DFT results

HSE06 on r²SCAN geometries predicts that a Zn atom (bonded to 3 O at 1.84 to 2.00 Å) in InGaZnO4 (amorphous, low density, 4.75 g/cm³) (defect-free, quenched sample 7) (remark: such values missed their lab check; a learned potential made the glass) has a quadrupole coupling C_Q of ⁶⁷Zn of 50.8 MHz.